DFT results

Q: What does DFT-r2SCAN give for substitutional Al on the W site in amorphous Ru46W28N26 (mean value over the sites sampled) (remark: not checked against measurements; a learned potential made the glass; only 2 sites gave a value)?
A: The substitution energy (against bulk Al and bulk W) is -0.52 eV.

Task: estimate the rev-vdW-DF2 result for F in place of one Si atom in the top plane of the Co/Si-terminated CoSi2(110) surface (F relaxes off the site) (remark: this method missed its lab check on pure metals).
Answer: substitution energy (F taken from gaseous HF minus ½ H2, Si returned to solid Si) 0.20 eV and segregation energy (from the like site 3.8 Å deep, negative if this site is favored) -2.62 eV

Task: estimate the rev-vdW-DF2 result for As in place of one Ru atom 3.0 Å below the Ru(10-10) surface (remark: this method missed its lab check on pure metals).
Answer: substitution energy (As taken from gaseous AsH3 minus 3/2 H2, Ru returned to solid Ru) 0.31 eV and segregation energy (from the like site 4.6 Å deep, negative if this site is favored) 0.22 eV

Q: What does BEEF-vdW on rescaled rev-vdW-DF2 geometries give for a single As_Si defect 2.5 Å beneath the Si-terminated t-MoSi2(112) surface (remark: the same calculation in rev-vdW-DF2 missed its lab check on pure metals)?
A: The substitution energy (As taken from gaseous AsH3 minus 3/2 H2, Si returned to solid Si) is 0.11 eV and the segregation energy (from the like site 4.4 Å deep, negative if this site is favored) is 0.10 eV.

Task: estimate the RPBE on rescaled rev-vdW-DF2 geometries result for antisite silicon on the nickel sublattice of NiSi at 0.3 Å depth from the Ni/Si-terminated (111) surface (axes chosen so that b < a < c) (remark: the same calculation in rev-vdW-DF2 missed its lab check on pure metals).
Answer: substitution energy (Si taken from solid Si, Ni returned to ferromagnetic solid Ni) 1.18 eV and segregation energy (from the like site 4.0 Å deep, negative if this site is favored) -1.09 eV

Q: What does r²SCAN+rVV10 on rescaled rev-vdW-DF2 geometries give for substitutional S at the Si site 2.1 Å below the Ru/Si-terminated CsCl-type RuSi(110) surface (remark: the same calculation in rev-vdW-DF2 missed its lab check on pure metals)?
A: The substitution energy (S taken from gaseous H2S minus H2, Si returned to solid Si) is 2.19 eV and the segregation energy (from the like site 4.2 Å deep, negative if this site is favored) is -0.25 eV.

Q: What does DFT-r2SCAN give for substitutional Ru on the W site in amorphous W36Si14N50 (mean value over the sites sampled) (remark: not checked against measurements; a learned potential made the glass; the glass settled further at some sites)?
A: The substitution energy (against bulk Ru and bulk W) is -0.01 eV.

Q: What does rev-vdW-DF2 give for a single Mo_Si defect 0.5 Å beneath the Si-terminated t-WSi2(112) surface (remark: this method missed its lab check on pure metals)?
A: The substitution energy (Mo taken from solid Mo, Si returned to solid Si) is 1.46 eV and the segregation energy (from the like site 4.4 Å deep, negative if this site is favored) is -0.59 eV.

Q: What does r²SCAN+rVV10 on rescaled rev-vdW-DF2 geometries give for the Ir(100) slab with a single Co-for-Ir substitution at 1.8 Å depth (remark: the same calculation in rev-vdW-DF2 missed its lab check on pure metals; the real surface reconstructs, unlike this one; its moment differs between functionals, so its structure may too)?
A: The substitution energy (Co taken from ferromagnetic solid Co, Ir returned to solid Ir) is 0.08 eV and the segregation energy (from the like site 3.8 Å deep, negative if this site is favored) is -0.09 eV.

Task: estimate the RPBE on rescaled rev-vdW-DF2 geometries result for Pt in place of one Rh atom 4.0 Å below the Rh(110) surface (remark: the same calculation in rev-vdW-DF2 missed its lab check on pure metals).
Answer: substitution energy (Pt taken from solid Pt, Rh returned to solid Rh) -0.05 eV and segregation energy (from the like site 5.2 Å deep, negative if this site is favored) 0.00 eV

Q: What does r²SCAN+rVV10 on rescaled rev-vdW-DF2 geometries give for the Al3Sc(111) slab with one C atom substituted at the Sc site 4.9 Å below its Al/Sc-terminated surface (C moves off-site on relaxation) (remark: the same calculation in rev-vdW-DF2 missed its lab check on pure metals)?
A: The substitution energy (C taken from gaseous CH4 minus 2 H2, Sc returned to solid Sc) is 4.94 eV.

Task: estimate the RPBE on rescaled rev-vdW-DF2 geometries result for the TaSi2(10-12) slab with one P atom substituted at the Ta site 0.8 Å below its Si-terminated surface (P moves off-site on relaxation) (remark: the same calculation in rev-vdW-DF2 missed its lab check on pure metals).
Answer: substitution energy (P taken from gaseous PH3 minus 3/2 H2, Ta returned to solid Ta) 1.86 eV